An O atom (in C4H12NO3Si; bonded to H and O; accepting an H bond from O, donating an H bond to O) of the adsorbed product of the step O-SiH2(NHtBu)* + O3 → O-SiH(NHtBu)(OOOH)* (earlier: SiH2(NHtBu)2 binds at O-H and loses NHtBu as tBuNH2) on α-cristobalite SiO2(101) with 4.9 single silanols per nm² (coverage 0.61 per nm²) was studied in r²SCAN ΔSCF on r²SCAN+rVV10 geometries (remark: not checked against measurements; the product may have lower forms), where its O 1s XPS shift, initial-state part (ref. O bonded to O in O3 gas) equals -0.84 eV.

Within r²SCAN ΔSCF on r²SCAN+rVV10 geometries, an O atom (bonded to C, and to Zr of the surface; O-C 1.29 Å, O-surface Zr 2.16 Å) of intact adsorbed CoCp(CO)2 on pristine (-111) facet of m-ZrO2 (coverage 0.75 per nm²) (remark: its lab check passed, but had no case like this) is found to have an initial-state contribution to the O 1s core-level shift relative to the substrate peak of 0.26 eV.

A surface O atom (bonded to 3 La, and to Mo of the adsorbate; 0.8 Å below the adsorbate-free surface's top heavy atom) beside intact adsorbed MoO2Cl2 on (0001) face of hexagonal-phase La2O3 after hydroxylation, with OH at an areal density of 10.0 nm⁻² (coverage 0.83 per nm²) was studied in r²SCAN ΔSCF on r²SCAN+rVV10 geometries (remark: its lab check passed, but had no case like this; one of several forms of this termination; the surface is metastable, as it has a lower form; partly dissociated, with a bond stretched by over 18%; the substrate's O line converged slowly; a bond of the surface opens), where its initial-state contribution to the O 1s core-level shift relative to the substrate peak equals 1.63 eV.

Within r²SCAN ΔSCF on r²SCAN+rVV10 geometries, an O atom (bonded to C; one of 2 alike) of intact adsorbed dicobalt hexacarbonyl tert-butylacetylene on clean Ru(0001) surface (coverage 0.63 per nm²) (remark: not checked against measurements; partly dissociated, with a bond stretched by over 18%) is found to have an initial-state part of the O 1s shift (relative to O bonded to C in gaseous CCTBA, after adding the adsorbate-free surface's work function) of -0.05 eV.

Within r²SCAN ΔSCF on r²SCAN+rVV10 geometries, an O atom (in O2; bonded to O, and to Ge of the surface; one of 2 alike) of reacted O2 (inserted into a surface Ge-Ge bond) on Ge(100)(2×1) with 0.5 ML OH and 0.5 ML H paired on each dimer, with OH confined to one side of the row (coverage 0.78 per nm²) (remark: not checked against measurements; other products may be lower) is found to have an O 1s initial-state shift vs. O bound to 2 H in H2O(g) of 1.18 eV.

Within PBEsol ΔSCF on HSE06 geometries, an O atom (bonded to 3 La at 2.26 to 2.56 Å; 2.4 Å from the defect's centre; 5.3 Å into the amorphous La2O3 from the interface) at an O vacancy (charge +1; spin moment 1 μB; 3.5 Å into the amorphous La2O3 from the interface) in a stack of a-La2O3 on a-HfO2 (remark: atoms' shifts narrowly missed their lab check; one small model of the interface) is found to have an O 1s initial-state shift referenced to the same atom without the defect of 0.18 eV and a final-state contribution to the O 1s core-level shift relative to the same atom without the defect of -0.12 eV.

An O atom (in CO; bonded to C) of reacted Mo(CO)6 (split into C5MoO5 (on Ge and Si) and CO (on Si)) on clean Si0.5Ge0.5(100)-p(2×2) with buckled dimers (coverage 0.82 per nm²) was studied in r²SCAN ΔSCF on r²SCAN+rVV10 geometries (remark: not checked against measurements; one random arrangement of the alloy; other products may be lower), where its initial-state part of the O 1s shift (relative to O bonded to C in gaseous hexacarbonylmolybdenum) equals 1.04 eV.

An O atom (bonded to 1 Si at 1.68 Å and 2 Hf at 2.15 to 2.40 Å; bonded to the added Si; 1.3 Å into the amorphous HfO2 from the interface) at an In dangling bond (backed by two As and one O) with Si in place of the In (charge +1; spin moment 1 μB; 0.1 Å into the InAs from the interface) in a stack of HfO2 on In-terminated InAs(001) was studied in PBEsol ΔSCF on HSE06 geometries (remark: atoms' shifts narrowly missed their lab check; one small model of the interface), where its initial-state (IS) core-level shift ΔEIS of O 1s, with the mean binding energy inside the defect-free amorphous HfO2 taken as zero equals 0.85 eV and its ΔBE(O 1s), final-state component, w.r.t. avg. BE inside defect-free a-HfO2 equals -0.27 eV.

Within PBEsol ΔSCF on HSE06 geometries, an O atom (bonded to 3 Al at 1.73 to 1.82 Å; 3.3 Å from the defect's centre; 4.1 Å into the amorphous Al2O3 from the interface) at an O vacancy with 2 N in place of 2 O beside it (charge +5; spin moment 1 μB; 0.9 Å into the amorphous Al2O3 from the interface) in a stack of a-Al2O3 on a-InGaZn4O7 (remark: atoms' shifts narrowly missed their lab check; one small model of the interface; includes a wider rearrangement of the stack; atoms move off their sites) is found to have an initial-state (IS) core-level shift ΔEIS of O 1s, with the mean binding energy inside the defect-free amorphous Al2O3 taken as zero of 1.37 eV and a ΔBE(O 1s), final-state component, w.r.t. avg. BE inside defect-free a-Al2O3 of 0.13 eV.

An O atom (bonded to 2 Si at 1.61 to 1.63 Å with an angle of 142°; 3.0 Å from the defect's centre; 1.3 Å into the amorphous SiO2 from the interface) at a Si dangling bond (backed by three O) (charge 0; spin moment 1 μB; 1.2 Å into the amorphous SiO2 from the interface) in a stack of SiO2 on Si(111) (model 2) was studied in PBEsol ΔSCF on HSE06 geometries (remark: atoms' shifts narrowly missed their lab check; one small model of the interface), where its O 1s initial-state shift referenced to the same atom without the defect equals 0.05 eV and its final-state contribution to the O 1s core-level shift relative to the same atom without the defect equals -0.06 eV.

Within r²SCAN ΔSCF, Os on Ge's site in rutile GeO2 in P42/mnm (charge +2, atom: O with 2 Ge at 1.90 to 1.97 Å and 1 Os at 1.92 Å, 1.9 Å from the defect) (remark: such values missed their lab check) is found to have an O 1s initial-state CLS vs. defect-free bulk of 1.66 eV.

Within PBEsol ΔSCF on HSE06 geometries, an O atom (bonded to 2 Hf at 2.06 to 2.36 Å and 2 Zr at 2.14 to 2.28 Å; 2.4 Å from the defect's centre; 5.4 Å into the orthorhombic Hf0.5Zr0.5O2 from the interface) at an O vacancy (charge +1; spin moment 1 μB; 4.5 Å into the orthorhombic Hf0.5Zr0.5O2 from the interface) in a stack of o-phase Hf0.5Zr0.5O2(100) on an amorphous SiO2 layer (remark: atoms' shifts narrowly missed their lab check; one small model of the interface; the alloy is an ordered stand-in) is found to have an initial-state term of the O 1s binding-energy shift relative to the average line in the orthorhombic Hf0.5Zr0.5O2 without the defect of 0.46 eV and a final-state part of the O 1s CLS vs. the mean line in the interior of defect-free o-Hf0.5Zr0.5O2 of -0.09 eV.

An added O atom (bonded to 4 Ga at 1.98 to 2.22 Å; 1.4 Å into the GaN from the interface at the Ga face (0001) of GaN) at an N vacancy with added O (charge 0; spin moment 1 μB; 1.4 Å into the GaN from the interface at the Ga face (0001) of GaN) in a stack of GaN capped with SiO2 on its polar surfaces was studied in PBEsol ΔSCF on HSE06 geometries (remark: atoms' shifts narrowly missed their lab check; one small model of the interface; includes this model's interface dipole), where its initial-state (IS) core-level shift ΔEIS of O 1s, with the mean binding energy inside the defect-free amorphous SiO2 taken as zero equals 1.89 eV and its ΔBE(O 1s), final-state component, w.r.t. avg. BE inside defect-free a-SiO2 equals -2.12 eV.

Within r²SCAN ΔSCF on r²SCAN+rVV10 geometries, a surface O atom (bonded to 5 Mg, and to Cl of the adsorbate; 0.2 Å above the adsorbate-free surface's top heavy atom) beside intact adsorbed ClF3 on clean MgO(100) surface (coverage 0.71 per nm²) (remark: its lab check passed, but had no case like this; at best metastable, as a reacted form is lower) is found to have an initial-state contribution to the O 1s core-level shift relative to the substrate peak of 1.97 eV.